Computed values

When a two-dimensional crystal of SnSSe (space group C2/c, #15) (thickness of 2 layers) is calculated with HSE06+D3, the cleavage energy is 0.22 J/m^2.

When Hg6SeSTe4 (space group Cm, #8) is calculated with HSE06, the calculated energy band gap is 0.00 eV.

When a (110)-oriented surface of CuBe (space group Pm-3m, #221) (3.8 Å thick film) is calculated with r2SCAN+D4, the work function is 4.90 eV.

We ran r²SCAN on an Ir substitutional on Co (site 1 of 4) in NiCo7Fe8 (space group Fmmm, #69) (1/14 substitution) and found that its average DOS within approximately ±0.4 eV of the Fermi level is 0.600 states/eV per atom, its spin polarization P close to the Fermi level is -55.29 %, its net spin magnetization integrated over the cell is 74.89 Bohr magnetons and its largest atomic spin magnetic moment is 3.134 Bohr magnetons.